{"compound": "crystalline V3W on amorphous ZrO2 with 7 O/nm² between them", "method": "r2SCAN", "remark": "a learned potential made the glass; this method failed its lab check", "effective workfunction Φ_eff [eV]": 4.090}
{"compound": "crystalline Mo₃Ru electrode on a-ZrO₂", "method": "r2SCAN", "remark": "a learned potential made the glass; this method failed its lab check", "effective workfunction Φ_eff [eV]": 4.175}
{"compound": "crystalline Hf₃ZrN₄ electrode on a-Al₂O₃, interfacial oxygen 2 nm⁻²", "method": "r2SCAN", "remark": "a learned potential made the glass; this method failed its lab check", "effective workfunction Φ_eff [eV]": 3.447}
{"compound": "Cd₃Be electrode on a-HfO₂", "method": "r2SCAN", "remark": "a learned potential made the glass; this method failed a lab check: effective work function on HfO₂", "effective workfunction Φ_eff [eV]": 3.681}
{"compound": "Tl₃W electrode on a-HfSiO₄", "method": "r2SCAN", "remark": "a learned potential made the glass; this method failed a lab check: effective work function on HfO₂", "effective workfunction Φ_eff [eV]": 4.005}
{"compound": "largely disordered V₃La electrode on a-ZrO₂, interfacial oxygen 2 nm⁻²", "method": "r2SCAN", "remark": "a learned potential made the glass; this method failed its lab check", "effective workfunction Φ_eff [eV]": 3.309}
{"compound": "Ni₃Sn electrode on a-ZrO₂", "method": "r2SCAN", "remark": "a learned potential made the glass; this method failed a lab check: effective work function on HfO₂", "effective workfunction Φ_eff [eV]": 4.283}
{"compound": "Zr₃Ni electrode on a-HfO₂", "method": "r2SCAN", "remark": "a learned potential made the glass; this method failed a lab check: effective work function on HfO₂", "effective workfunction Φ_eff [eV]": 3.497}
{"compound": "NbZn on amorphous ZrO2", "method": "r2SCAN", "remark": "a learned potential made the glass; this method failed a lab check: effective work function on HfO₂", "effective workfunction Φ_eff [eV]": 3.887}
{"compound": "Ta₃Nb electrode on a-Al₂O₃", "method": "r2SCAN", "remark": "a learned potential made the glass; this method failed a lab check: effective work function on HfO₂", "effective workfunction Φ_eff [eV]": 3.895}
{"compound": "crystalline WC electrode on a-Al₂O₃, interfacial oxygen 4.5 nm⁻²", "method": "r2SCAN", "remark": "a learned potential made the glass; this method failed its lab check", "effective workfunction Φ_eff [eV]": 5.521}
{"compound": "crystalline W₃Ta electrode on a-HfO₂", "method": "r2SCAN", "remark": "a learned potential made the glass; this method failed its lab check", "effective workfunction Φ_eff [eV]": 3.924}
{"compound": "crystalline Ag₃Ir electrode on a-ZrO₂, interfacial oxygen 2 nm⁻²", "method": "r2SCAN", "remark": "a learned potential made the glass; this method failed its lab check", "effective workfunction Φ_eff [eV]": 5.164}
{"compound": "largely disordered Tl₃Mo electrode on a-ZrO₂, interfacial oxygen 7 nm⁻²", "method": "r2SCAN", "remark": "a learned potential made the glass; this method failed its lab check", "effective workfunction Φ_eff [eV]": 4.715}
{"compound": "Ni3Zr on amorphous HfSiO4", "method": "r2SCAN", "remark": "a learned potential made the glass; this method failed a lab check: effective work function on HfO₂", "effective workfunction Φ_eff [eV]": 4.132}
{"compound": "largely disordered HfPt electrode on a-Al₂O₃, interfacial oxygen 4.5 nm⁻²", "method": "r2SCAN", "remark": "a learned potential made the glass; this method failed its lab check", "effective workfunction Φ_eff [eV]": 4.076}
{"compound": "crystalline ZrAlN₂ electrode on a-HfSiO₄, interfacial oxygen 7 nm⁻²", "method": "r2SCAN", "remark": "a learned potential made the glass; this method failed its lab check", "effective workfunction Φ_eff [eV]": 5.960}
{"compound": "crystalline Mo₃Nb electrode on a-Al₂O₃, interfacial oxygen 2 nm⁻²", "method": "r2SCAN", "remark": "a learned potential made the glass; this method failed its lab check", "effective workfunction Φ_eff [eV]": 4.070}
{"compound": "largely disordered Y₃Ru electrode on a-HfO₂, interfacial oxygen 7 nm⁻²", "method": "r2SCAN", "remark": "a learned potential made the glass; this method failed its lab check", "effective workfunction Φ_eff [eV]": 3.436}
{"compound": "crystalline Nb₃Al electrode on a-HfO₂, interfacial oxygen 2 nm⁻²", "method": "r2SCAN", "remark": "a learned potential made the glass; this method failed its lab check", "effective workfunction Φ_eff [eV]": 3.860}
{"compound": "Zr₃Mn electrode on a-HfO₂", "method": "r2SCAN", "remark": "a learned potential made the glass; this method failed a lab check: effective work function on HfO₂", "effective workfunction Φ_eff [eV]": 3.583}
{"compound": "crystalline Mo₃NbN₄ electrode on a-Al₂O₃", "method": "r2SCAN", "remark": "a learned potential made the glass; this method failed its lab check", "effective workfunction Φ_eff [eV]": 3.572}
{"compound": "Ni₃Al electrode on a-ZrO₂", "method": "r2SCAN", "remark": "a learned potential made the glass; this method failed a lab check: effective work function on HfO₂", "effective workfunction Φ_eff [eV]": 4.152}
{"compound": "CoRh electrode on a-ZrO₂", "method": "r2SCAN", "remark": "a learned potential made the glass; this method failed a lab check: effective work function on HfO₂", "effective workfunction Φ_eff [eV]": 4.676}